formula  symmetry  system  functional  remark  result
baddeleyite-type HfO<sub>2</sub>  -  complex formed by a N substitutional on O and an interstitial H atom (N<sub>O</sub>–H<sub>i</sub>), O site with Hf coordination number 3 and average bond distance 2.08 Å, supercell moment 1 μB for charge +3, 0 μB for charge +2, metastable atomic arrangement for charge +2  DD-r²SCAN + one-dimensional multiphonon theory with HSE06 coupling  one charge is never the lowest (negative U); it has rearranged away from the named sites; the pair isn't bound at some charges; the host also self-traps holes; from an extrapolated curve; the repulsion is overstated; such values missed their lab check badly, and real capture can be far faster  direct multiphonon capture cross-section at 300 K (hole capture at charge +2) 1.5e-21 cm²
wurtzite GaN  P63mc  interstitial Pt, net spin 0 μB at charge +4 and 1 μB at charge +3  HISS + one-dimensional multiphonon theory with HSE06 coupling  one charge is never the lowest (negative U); the carrier changes its orbital on the way; the repulsion is overstated; such values missed their lab check badly, and real capture can be far faster  direct multiphonon capture cross-section at 300 K (hole capture at charge +3) 2.9e-24 cm²
4H-SiC  -  Be substitutional on C (BeC), C(k) site, total magnetization 3 μ_B (q = +1) and 2 μ_B (q = 0)  DD-r²SCAN + one-dimensional multiphonon theory with HSE06 coupling  one charge is never the lowest (negative U); the same atoms are lower as another defect; the spin is unsure; from an extrapolated curve; such values missed their lab check badly, and real capture can be far faster  direct multiphonon capture cross-section at 300 K (hole capture at charge 0) 6.9e-18 cm²